Within r2SCAN+D3(BJ), rhombohedral Bi2Te3 (space group R-3m) is found to have an electron band mass of 0.12 m_e. In experiments on it, the electron mass is 0.58 m_e (tetradymite, density-of-states).

BaBi2HfO6 (space group R3) (sheared by +2.25% between the [0001] and [1-100] axes) was studied in HSE06 hybrid DFT (remark: doubtful), where its electron band mass equals 0.99 m_e.

Within DFT (PBEsol), CsAuTe (space group Cmcm) is found to have an electron band mass of 0.45 m_e.

Within r2SCAN meta-GGA, Zn4Cd6SeSTe8 (space group P1) ((001) biaxial strain, ε = +0.5%) is found to have an electron band mass of 0.10 m_e.

Rb3ReO4 (space group Imm2) (on the lattice of Cs3ReO4) was studied in HSE06 hybrid DFT, where its electron band mass equals 1.83 m_e.

PbMgSn2SeS3 (space group Cm) (at the lattice parameters of PbCdSn2SeS3) was studied in DFT-LDA (remark: doubtful), where its electron band mass equals 0.30 m_e.

Within HSE06 hybrid DFT, K2CuCoH6 (space group P-3m1) is found to have an electron band mass of 0.78 m_e.

Mg4Cd4S7Se (space group P3m1) (at the lattice parameters of Mg4Zn4S7Se) was studied in TASK, where its electron band mass equals 0.29 m_e.

SrHOBr (space group P63mc) (at the lattice parameters of SrHOCl) was studied in PBEsol+D3, where its electron band mass equals 0.33 m_e.

Within r2SCAN+D3(BJ), C6F8O4 (space group P-1) (+1.5% axial strain in the [100] direction) (remark: doubtful) is found to have an electron band mass of 5.71 m_e.

A 2D form of Mo2S2SeTe (both in-plane lattice constants changed by +2.4%) was studied in DFT-LDA, where its electron band mass equals 0.48 m_e.

B3NP2 (space group P3m1) was studied in r2SCAN meta-GGA, where its electron band mass equals 0.38 m_e.

Within DFT-LDA, C6H6TlIO2 (space group P-1) (on the lattice of C6H6AlIO2) is found to have an electron band mass of 0.95 m_e.

Within r2SCAN meta-GGA, BaPbSn2O6 (space group Amm2) is found to have an electron band mass of 0.28 m_e.

Within HSE06+D3, Al6Se5S (space group P3m1) (at 1.5 GPa) is found to have an electron band mass of 0.43 m_e.

C18H10Cl2 (space group P-1) (P = 1 GPa) was studied in r2SCAN+D3(BJ) (remark: doubtful), where its electron band mass equals 4.29 m_e.

Pb3STe2 (space group Immm) (+3% biaxial strain parallel to (010), zero out-of-plane strain) was studied in mTASK (remark: doubtful), where its electron band mass equals 0.20 m_e.

CoAsO4 (space group P2/m) was studied in DFT (PBEsol), where its electron band mass equals 1.04 m_e.

CsAg2TlSe2 (space group P-3m1) was studied in r2SCAN meta-GGA, where its electron band mass equals 0.09 m_e.

Zn4SeSTe2 (space group I-4) was studied in r2SCAN meta-GGA, where its electron band mass equals 0.13 m_e.

Within DFT (PBEsol), CsBe2I5 (space group C2) is found to have an electron band mass of 0.47 m_e.

Within HSE06 hybrid DFT, Li2SrGeS3Se (space group Cm) (at the lattice parameters of Li2BaGeS3Se) is found to have an electron band mass of 0.43 m_e.

Within rMS-RPBEl, C6H8Al2O4 (space group P-1) (+1% axial strain in the [001] direction) is found to have an electron band mass of 0.85 m_e.

Within rSCAN, Ba2BiSb3S8 (space group Cm) is found to have an electron band mass of 0.30 m_e.